First-principles data

Calculations on an α-In2Se3 monolayer (at -1% biaxial strain, uniform polarization reversal at fixed lattice) with DFT (PBEsol) (remark: not checked against measurements; rough) yield a barrier out of a deeper well on the path of 57 meV per 5-atom cell.

With DFT (r2SCAN), we obtain for an α-In2Se3-type monolayer of Ga2Se3 (at +2% biaxial strain, uniform polarization reversal at fixed lattice) (remark: not checked against measurements; rough) a barrier out of a deeper well on the path of 41 meV per 5-atom cell.

Calculations on In2S3 (monolayer, structure type α-In2Se3) (at +1% biaxial strain, uniform polarization reversal at fixed lattice) with DFT-LDA (remark: not checked against measurements; rough) yield a barrier out of a deeper well on the path of 56 meV per 5-atom cell.